Computed values

Calculations on a single Na adatom on Ni(111) with RPBE yield a d_min(adatom–Ni) at the lowest-energy adsorption site of 2.86 Å, a height above the topmost atom of the clean surface at the most stable adsorption site of 2.50 Å, a net Bader charge at the lowest-energy adsorption site of 0.80 e and an abs(μ_spin) on the adatom (Hirshfeld, lowest site) of 0.03 Bohr magnetons.